Calculated properties

According to CCSD(T)//ωB97X-D3(BJ), the gas-phase dissociative electron attachment e⁻ + Sn(OMe)4 → Sn(OMe)3⁻ + OCH3 (remark: not checked against measurements) has a 0 K thermochemical limit for the reaction of 0.12 eV.

According to ωB97M-V//ωB97X-D3(BJ), the gas-phase dissociative ionization e⁻ + Hf(NHMe)(NMe2)3 → Hf(NMe2)3⁺ + NHMe + 2 e⁻ (remark: not checked against measurements) has a 0 K thermochemical limit for the reaction of 9.59 eV.

According to ωB97M-V//ωB97X-D3(BJ), the gas-phase dissociative ionization e⁻ + GaH(NMe2) → GaH + NMe2⁺ (rearranged) + 2 e⁻ (remark: not checked against measurements) has a 0 K thermochemical limit for the reaction of 7.29 eV.

At the CCSD(T)//ωB97X-D3(BJ) level, the gas-phase dissociative electron attachment e⁻ + Mo(EtCp)H2 → MoH2⁻ + EtCp (remark: not checked against measurements) shows a 0 K thermochemical limit for the reaction of 2.55 eV.

At the PBE0-D3(BJ)//ωB97X-D3(BJ) level, the gas-phase dissociative ionization e⁻ + Cr(CO)5(SMe2) → Cr(CO)4(SMe2) + CO⁺ + 2 e⁻ (remark: not checked against measurements) shows a 0 K thermochemical limit for the reaction of 15.66 eV.

At the B2GP-PLYP-D3(BJ)//ωB97X-D3(BJ) level, the gas-phase dissociative ionization e⁻ + GaH2(hmds) → GaH(hmds)⁺ + H + 2 e⁻ (hmds: bis(trimethylsilyl)amido) (remark: not checked against measurements) shows a 0 K thermochemical limit for the reaction of 9.13 eV.

At the B2GP-PLYP-D3(BJ)//ωB97X-D3(BJ) level, the gas-phase ion-pair formation e⁻ + TaO(OH)(OtBu)2 → Ta(OH)(OtBu)2⁺ + O⁻ + e⁻ (remark: not checked against measurements) shows a 0 K thermochemical limit for the reaction of 12.22 eV.

At the r²SCAN-D4//ωB97X-D3(BJ) level, the gas-phase dissociative ionization e⁻ + Ga(SMe)3 → Ga(SMe)2 + SMe⁺ (rearranged) + 2 e⁻ (remark: not checked against measurements) shows a 0 K thermochemical limit for the reaction of 11.21 eV.

According to ωB97M-V//ωB97X-D3(BJ), the gas-phase ion-pair formation e⁻ + Hf(OMe)3(OSiMe3) → Hf(OMe)2(OSiMe3)⁺ (rearranged) + OCH3⁻ + e⁻ (remark: not checked against measurements) has a 0 K thermochemical limit for the reaction of 9.24 eV.

According to CCSD(T)//ωB97X-D3(BJ), the gas-phase dissociative electron attachment e⁻ + TePhCl → TeCl + Ph⁻ (remark: not checked against measurements) has a 0 K thermochemical limit for the reaction of 1.61 eV.

At the B2GP-PLYP-D3(BJ)//ωB97X-D3(BJ) level, the gas-phase dissociative ionization e⁻ + TeH(NMe2) → TeH + NMe2⁺ (rearranged) + 2 e⁻ (remark: not checked against measurements) shows a 0 K thermochemical limit for the reaction of 7.40 eV.

At the CCSD(T)//ωB97X-D3(BJ) level, the gas-phase dissociative electron attachment e⁻ + HfCl2(OMe)2 → HfCl2(OMe) + OCH3⁻ (remark: not checked against measurements) shows a 0 K thermochemical limit for the reaction of 3.80 eV.

According to B2GP-PLYP-D3(BJ)//ωB97X-D3(BJ), the gas-phase ion-pair formation e⁻ + NbCl4(NHtBu) → NbCl3(NHtBu)⁺ + Cl⁻ + e⁻ (remark: not checked against measurements) has a 0 K thermochemical limit for the reaction of 6.40 eV.

According to r²SCAN-D4//ωB97X-D3(BJ), the gas-phase dissociative ionization e⁻ + Nb(CF3)Cl4 → Nb(CF3)Cl3 + Cl⁺ + 2 e⁻ (remark: not checked against measurements) has a 0 K thermochemical limit for the reaction of 16.36 eV.

According to PBE0-D3(BJ)//ωB97X-D3(BJ), the gas-phase dissociative ionization e⁻ + SbMe2(NEtMe) → SbMe(NEtMe)⁺ + CH3 + 2 e⁻ (remark: not checked against measurements) has a 0 K thermochemical limit for the reaction of 8.67 eV.

At the ωB97M-V//ωB97X-D3(BJ) level, the gas-phase dissociative ionization e⁻ + As(OH)(OiPr)2 → As(OiPr)2 + OH⁺ + 2 e⁻ (remark: not checked against measurements) shows a 0 K thermochemical limit for the reaction of 16.86 eV.

According to PBE0-D3(BJ)//ωB97X-D3(BJ), the gas-phase dissociative electron attachment e⁻ + LaEt2(OH) → LaEt2⁻ (rearranged) + OH (remark: not checked against measurements) has a 0 K thermochemical limit for the reaction of 4.67 eV.

According to CCSD(T)//ωB97X-D3(BJ), the gas-phase ion-pair formation e⁻ + SiCl3(NEt2) → SiCl2(NEt2)⁺ + Cl⁻ + e⁻ (remark: not checked against measurements) has a 0 K thermochemical limit for the reaction of 7.70 eV.

At the r²SCAN-D4//ωB97X-D3(BJ) level, the gas-phase ion-pair formation e⁻ + Sb(NMe2) → Sb⁻ + NMe2⁺ (rearranged) + e⁻ (remark: not checked against measurements; a ground state's spin is unsure) shows a 0 K thermochemical limit for the reaction of 6.69 eV.

According to PBE0-D3(BJ)//ωB97X-D3(BJ), the gas-phase dissociative ionization e⁻ + Zr(NMe2)3(O2CH) → Zr(NMe2)3⁺ + O2CH + 2 e⁻ (remark: not checked against measurements) has a 0 K thermochemical limit for the reaction of 10.60 eV.

At the B2GP-PLYP-D3(BJ)//ωB97X-D3(BJ) level, the gas-phase ion-pair formation e⁻ + AlCl2(SMe) → AlCl2⁻ + SMe⁺ (rearranged) + e⁻ (remark: not checked against measurements) shows a 0 K thermochemical limit for the reaction of 9.40 eV.

According to r²SCAN-D4//ωB97X-D3(BJ), the gas-phase dissociative ionization e⁻ + Ni(vtms)(CO)3 → Ni(vtms)(CO)2 + CO⁺ + 2 e⁻ (vtms: vinyltrimethylsilane) (remark: not checked against measurements) has a 0 K thermochemical limit for the reaction of 14.77 eV.

According to ωB97M-V//ωB97X-D3(BJ), the gas-phase dissociative ionization e⁻ + Y(OH)(OiPr)2 → Y(OH)(OiPr)⁺ + OiPr + 2 e⁻ (remark: not checked against measurements) has a 0 K thermochemical limit for the reaction of 10.28 eV.

According to B2GP-PLYP-D3(BJ)//ωB97X-D3(BJ), the gas-phase DEA channel ZrF4(AsH3) + e⁻ → ZrF3(AsH3)⁻ (as loosely bound fragments) + F (remark: not checked against measurements) has a 0 K thermochemical limit for the reaction of 5.96 eV.

According to B2GP-PLYP-D3(BJ)//ωB97X-D3(BJ), the gas-phase ion-pair formation e⁻ + Co(EtCp)F → CoF⁻ + EtCp⁺ + e⁻ (remark: not checked against measurements; a ground state's spin is unsure) has a 0 K thermochemical limit for the reaction of 9.92 eV.

At the B2GP-PLYP-D3(BJ)//ωB97X-D3(BJ) level, the gas-phase dissociative ionization e⁻ + Ti(SiH3)(NMe2)3 → Ti(NMe2)3 + SiH3⁺ + 2 e⁻ (remark: not checked against measurements) shows a 0 K thermochemical limit for the reaction of 10.73 eV.

According to r²SCAN-D4//ωB97X-D3(BJ), dissociative electron attachment to gas-phase Ru(PF3)5 producing Ru(PF3)4⁻ and PF3 (remark: not checked against measurements) has a 0 K thermochemical limit for the reaction of -1.05 eV.

According to ωB97M-V//ωB97X-D3(BJ), the gas-phase ion-pair formation e⁻ + AsMe2(NEt2) → AsMe(NEt2)⁺ + CH3⁻ + e⁻ (remark: not checked against measurements) has a 0 K thermochemical limit for the reaction of 8.74 eV.

At the PBE0-D3(BJ)//ωB97X-D3(BJ) level, the gas-phase dissociative ionization e⁻ + WO2(OtBu)2 → WO2(OtBu)⁺ + OtBu + 2 e⁻ (remark: not checked against measurements) shows a 0 K thermochemical limit for the reaction of 13.13 eV.

According to PBE0-D3(BJ)//ωB97X-D3(BJ), gas-phase DEA of GeH3(hmds) with loss of a neutral bis(trimethylsilyl)aminyl radical to give GeH3⁻ (hmds: bis(trimethylsilyl)amido) (remark: not checked against measurements) has a 0 K thermochemical limit for the reaction of 2.08 eV.

According to ωB97M-V//ωB97X-D3(BJ), the gas-phase dissociative electron attachment e⁻ + VH(OEt)3 → VH(OEt)2⁻ + OEt (remark: not checked against measurements; a structure keeps a stray imaginary mode) has a 0 K thermochemical limit for the reaction of 2.40 eV.

At the B2GP-PLYP-D3(BJ)//ωB97X-D3(BJ) level, the gas-phase dissociative ionization e⁻ + Cr(C2Me2)(CO)4 → Cr(C2Me2)(CO)3 + CO⁺ + 2 e⁻ (C2Me2: 2-butyne) (remark: not checked against measurements; a ground state's spin is unsure) shows a 0 K thermochemical limit for the reaction of 16.17 eV.